Calculated properties

NiAuGa2Te4 (space group I-4) by r²SCAN+rVV10 => principal EFG component Vzz at the Au site 0.93 ×10²¹ V/m², electric field gradient asymmetry η at the gold nucleus 0.52
ScAuAl2 (space group Cmcm) by DFT (r2SCAN) => principal EFG component Vzz at the Au site 13.6 ×10²¹ V/m², electric field gradient asymmetry η at the gold nucleus 0.22
K4AuBr2Cl (space group P2/m) by r²SCAN+rVV10 => principal EFG component Vzz at the Au site 1.61 ×10²¹ V/m², electric field gradient asymmetry η at the gold nucleus 0.25, size of the Au NMR quadrupolar coupling CQ 21.3 MHz, highest Au NQR frequency 10.7 MHz
Zr2AuAl (space group Pmmm) by DFT (r2SCAN) => principal EFG component Vzz at the Au site -19.0 ×10²¹ V/m², electric field gradient asymmetry η at the gold nucleus 0.95
Ba4PtSi3 (space group Pmm2) by DFT (r2SCAN) => principal EFG component Vzz at the Pt site -29.1 ×10²¹ V/m², electric field gradient asymmetry η at the platinum nucleus 0.36
BiIrCl6 (space group C2) by r²SCAN+rVV10 => principal EFG component Vzz at the Ir site -2.09 ×10²¹ V/m², electric field gradient asymmetry η at the iridium nucleus 0.80
ScRhPtIn (space group I-4m2) by DFT (r2SCAN) => principal EFG component Vzz at the Pt site 8.57 ×10²¹ V/m², electric field gradient asymmetry η at the platinum nucleus 0.00
Ca6RhPd (space group C2/m) by r²SCAN+rVV10 => principal EFG component Vzz at the Rh site -0.91 ×10²¹ V/m², electric field gradient asymmetry η at the rhodium nucleus 0.57, principal EFG component Vzz at the Pd site -2.18 ×10²¹ V/m², electric field gradient asymmetry η at the palladium nucleus 0.08, size of the Pd NMR quadrupolar coupling CQ 34.8 MHz, highest Pd NQR frequency 10.4 MHz
Sc3PtC (space group Imma) by DFT (r2SCAN) => principal EFG component Vzz at the Pt site -18.8 ×10²¹ V/m², electric field gradient asymmetry η at the platinum nucleus 0.61
Zr3Ir2 (space group P-3m1) by DFT (r2SCAN) => principal EFG component Vzz at the Ir site 1.27 ×10²¹ V/m², electric field gradient asymmetry η at the iridium nucleus 0.00, size of the Ir NMR quadrupolar coupling CQ 25.1 MHz, highest Ir NQR frequency 12.6 MHz
Hf3NiRhAuAl3 (space group P-6) by DFT (r2SCAN) => principal EFG component Vzz at the Au site 21.8 ×10²¹ V/m², electric field gradient asymmetry η at the gold nucleus 0.00
FePt2Sn4 (space group R-3m) by DFT (r2SCAN) => principal EFG component Vzz at the Pt site -7.05 ×10²¹ V/m², electric field gradient asymmetry η at the platinum nucleus 0.01
Ag6Au2Ga (space group C2/m) by DFT (r2SCAN) => principal EFG component Vzz at the Au site -2.81 ×10²¹ V/m², electric field gradient asymmetry η at the gold nucleus 0.12, size of the Au NMR quadrupolar coupling CQ 37.2 MHz, highest Au NQR frequency 18.7 MHz
TiRhIrIn (space group I-4m2) by DFT (r2SCAN) => principal EFG component Vzz at the Ir site 8.17 ×10²¹ V/m², electric field gradient asymmetry η at the iridium nucleus 0.00, size of the Ir NMR quadrupolar coupling CQ 161 MHz, highest Ir NQR frequency 80.6 MHz
Li3AuI4 (space group Pmn2_1) by r²SCAN+rVV10 => principal EFG component Vzz at the Au site -4.76 ×10²¹ V/m², electric field gradient asymmetry η at the gold nucleus 0.20, size of the Au NMR quadrupolar coupling CQ 63.0 MHz, highest Au NQR frequency 31.7 MHz
Na2PaIrO6 (space group C2/m) by DFT (r2SCAN) => principal EFG component Vzz at the Ir site -13.0 ×10²¹ V/m², electric field gradient asymmetry η at the iridium nucleus 0.96
Sr8Ag3Au2 (space group Cmmm) by DFT (r2SCAN) => principal EFG component Vzz at the Au site -2.19 ×10²¹ V/m², electric field gradient asymmetry η at the gold nucleus 0.47, size of the Au NMR quadrupolar coupling CQ 28.9 MHz, highest Au NQR frequency 15.0 MHz
NiRhPt2 (space group I4/mmm) by DFT (r2SCAN) => principal EFG component Vzz at the Pt site 1.00 ×10²¹ V/m², electric field gradient asymmetry η at the platinum nucleus 0.00
Ag4Au4In (space group I4/mmm) by DFT (r2SCAN) => principal EFG component Vzz at the Au site -2.24 ×10²¹ V/m², electric field gradient asymmetry η at the gold nucleus 0.31, size of the Au NMR quadrupolar coupling CQ 29.6 MHz, highest Au NQR frequency 15.0 MHz
EuAuIn (space group Pnma) by DFT (r2SCAN) => principal EFG component Vzz at the Au site 22.7 ×10²¹ V/m², electric field gradient asymmetry η at the gold nucleus 0.21
Ca2Pt3Zn (space group R-3m) by DFT (r2SCAN) => principal EFG component Vzz at the Pt site -31.6 ×10²¹ V/m², electric field gradient asymmetry η at the platinum nucleus 0.72
RhPdPt (space group P3m1) by DFT (r2SCAN) => principal EFG component Vzz at the Pt site 1.46 ×10²¹ V/m², electric field gradient asymmetry η at the platinum nucleus 0.00
YAuAl (space group Pnma) by DFT (r2SCAN) => principal EFG component Vzz at the Au site 12.5 ×10²¹ V/m², electric field gradient asymmetry η at the gold nucleus 0.55, size of the Au NMR quadrupolar coupling CQ 165 MHz, highest Au NQR frequency 86.6 MHz
HgFeO3 (space group P21/m) by r²SCAN+U+rVV10 => principal EFG component Vzz at the Hg site 32.8 ×10²¹ V/m², electric field gradient asymmetry η at the mercury nucleus 0.35, size of the Hg NMR quadrupolar coupling CQ 307 MHz, highest Hg NQR frequency 157 MHz